Computed values

At the r2SCAN level, CaMgAgY in F-43m shows an average DOS within approximately ±0.2 eV of the Fermi level of 0.741 states/eV per atom and a mean carrier speed at the Fermi energy of 4.523 10⁵ m/s.